DFT results

When monoclinic Hf0.5Zr0.5O2 (P21/c) alloyed with Ge at 6.25% of the metal sites (epitaxially strained to the (111) plane of the polar phase at -1% biaxial strain, in its own lowest-energy orientation, single Hf15Zr15Ge2O64 SQS) is calculated with r2SCAN+rVV10 (remark: not checked against measurements; the monoclinic phase is strongly distorted), the average low-frequency dielectric constant at constant strain is 23.1, the static permittivity normal to the film at fixed strain, with its long axis at about 55° to the film's normal, its twofold axis at about 55° to the film's normal and the normal within its acute angle is 21.6, the mean high-frequency relative permittivity is 4.69, the smallest principal value of εr^S (static) is 16.2, the middle principal static relative permittivity at fixed strain is 22.9 and the largest eigenvalue of the static dielectric tensor at fixed strain is 30.2.
We ran r²SCAN on polar orthorhombic (Pca21) Hf0.5Zr0.5O2 with uncompensated vacancies on 4.69% of the O sites (stress-free, one quasi-random Hf16Zr16O61 cell) (remark: not checked against measurements) and found that its average low-frequency dielectric constant at constant strain is 23.6, its mean high-frequency relative permittivity is 5.49, its static dielectric constant along the long a axis at fixed strain is 20.9, its static relative permittivity εr along the b axis at constant strain is 25.4 and its static relative permittivity εr along the polar c-axis at constant strain is 24.5.
We ran DFT-LDA on an anatase TiO2 supercell of 16 formula units with 1 La and 1 Ta substituting for Ti (lowest-energy configuration found, relaxed to zero stress, space group C2, parent anatase axes with a ≤ b, single domain at 0 K and constant strain) (remark: the same calculation in r2SCAN+rVV10 missed its lab check; the cell is polar, so this may be a frozen ferroelectric's response) and found that its mean zero-frequency dielectric permittivity ε(0) is 32.9, its total (electronic + ionic) dielectric constant along a is 38.3, its static εr along b is 38.3 and its static permittivity parallel to the c axis is 22.0.
When an anatase TiO2 supercell of 16 formula units with 1 N and 1 F substituting for O (lowest arrangement found, stress-free, space group Pmm2, the ideal anatase cell's axes a ≤ b, single domain at 0 K and fixed strain) is calculated with GGA-PBEsol (remark: the same calculation in r2SCAN+rVV10 missed its lab check), the mean zero-frequency dielectric permittivity ε(0) is 50.7, the total (electronic + ionic) dielectric constant along a is 59.3, the static εr along b is 63.9 and the static permittivity parallel to the c axis is 28.7.
When t-Hf0.75Zr0.25O2 (space group P42/nmc) with uncompensated vacancies on 6.25% of the O sublattice (fully relaxed Hf24Zr8O60 supercell, one special quasi-random structure) is calculated with r2SCAN+rVV10 (remark: this method missed its lab check; the cell is held, and may deform if free; linear only in small fields; functionals disagree widely), the average low-frequency dielectric constant at constant strain is 124.1, the smallest principal value of εr^S (static) is 19.3, the middle principal static relative permittivity at fixed strain is 54.5 and the largest eigenvalue of the static dielectric tensor at fixed strain is 298.5.
We ran GGA-PBEsol on tetragonal-phase ZrO2 with space group P42/nmc (polar-phase (101) in-plane lattice, ε∥ = +1%, this phase in its lowest-energy epitaxial orientation) (remark: the same calculation in r2SCAN+rVV10 missed its lab check) and found that its average low-frequency dielectric constant at constant strain is 53.2, its static εzz at fixed strain, z along the film normal and the fourfold axis at about 45° to z is 43.0, its smallest principal value of εr^S (static) is 19.1, its middle principal static relative permittivity at fixed strain is 68.7 and its largest eigenvalue of the static dielectric tensor at fixed strain is 71.9.
We ran r2SCAN+rVV10 on t-ZrO2 (space group P42/nmc) with 6.25% Sn on cation sites and 3.12% uncompensated V_O per O site (fully relaxed Zr30Sn2O62 supercell, one special quasi-random structure) (remark: this method missed its lab check) and found that its average low-frequency dielectric constant at constant strain is 42.4, its smallest principal value of εr^S (static) is 19.7, its middle principal static relative permittivity at fixed strain is 51.6 and its largest eigenvalue of the static dielectric tensor at fixed strain is 55.8.
When Er-doped monoclinic HfO2 (P21/c) with Er on 6.25% of cation sites and charge-compensating vacancies on 1.56% of O sites (epitaxially strained to the (111) plane of the polar phase at -2% biaxial strain, in its own lowest-energy orientation, single Hf30Er2O63 SQS) is calculated with r2SCAN+rVV10 (remark: not checked against measurements; the monoclinic phase is strongly distorted), the average low-frequency dielectric constant at constant strain is 21.0, the static permittivity normal to the film at fixed strain, with its long axis at about 55° to the film's normal, its twofold axis at about 55° to the film's normal and the normal within its acute angle is 21.3, the mean high-frequency relative permittivity is 4.54, the smallest principal value of εr^S (static) is 16.2, the middle principal static relative permittivity at fixed strain is 20.4 and the largest eigenvalue of the static dielectric tensor at fixed strain is 26.2.